r2SCAN meta-GGA gives Mo1 P2 Rh1 (space group #194) a reflectance dip wavelength of 650 nm and a R_min at the reflectivity dip of 48 %.

r2SCAN meta-GGA predicts that Pt1 V11 (space group #71) has a reflectance dip wavelength of 430 nm and a R_min at the reflectivity dip of 53 %.

r2SCAN meta-GGA predicts that Y6Rh5In (space group Immm) has a reflectance dip wavelength of 460 nm and a R_min at the reflectivity dip of 36 %.

r2SCAN meta-GGA predicts that Bi1 In3 Mg4 (space group #51) has a reflectance dip wavelength of 600 nm and a R_min at the reflectivity dip of 76 %.

r²SCAN+rVV10 gives CsTlAgCl4 (space group Cmcm) a reflectance dip wavelength of 560 nm and a R_min at the reflectivity dip of 4 %.

r2SCAN meta-GGA predicts that Al8 Ni3 Zn2 (space group #65) has a reflectance dip wavelength of 670 nm and a R_min at the reflectivity dip of 48 %.

r2SCAN meta-GGA gives Al3 Au1 Hf3 Pd2 (space group #189) a reflectance dip wavelength of 520 nm and a R_min at the reflectivity dip of 50 %.

r²SCAN+rVV10 predicts that La4 P3 (space group #166) has a reflectance dip wavelength of 730 nm and a R_min at the reflectivity dip of 23 %.

r2SCAN meta-GGA predicts that Au2 Hf1 Rh1 (space group #59) has a reflectance dip wavelength of 540 nm and a R_min at the reflectivity dip of 46 %.

r2SCAN meta-GGA predicts that La2 Rh4 Si3 Ti1 (space group #115) has a reflectance dip wavelength of 630 nm and a R_min at the reflectivity dip of 45 %.

r2SCAN meta-GGA predicts that Hf6 In1 Sb2 (space group #189) has a reflectance dip wavelength of 430 nm and a R_min at the reflectivity dip of 39 %.

r2SCAN meta-GGA predicts that La2 Pt3 Zn1 (space group #69) has a reflectance dip wavelength of 670 nm and a R_min at the reflectivity dip of 43 %.

r2SCAN meta-GGA predicts that Cu1 Mg2 Zr1 (space group #99) has a reflectance dip wavelength of 620 nm and a R_min at the reflectivity dip of 52 %.

r2SCAN meta-GGA gives Ba3 Pt4 Zn4 (space group #217) a reflectance dip wavelength of 720 nm and a R_min at the reflectivity dip of 40 %.

r2SCAN meta-GGA predicts that Ag1 Zr2 (space group #129) has a reflectance dip wavelength of 600 nm and a R_min at the reflectivity dip of 51 %.

r2SCAN meta-GGA predicts that Ca1 La1 Si3 Zn1 (space group #69) has a reflectance dip wavelength of 580 nm and a R_min at the reflectivity dip of 37 %.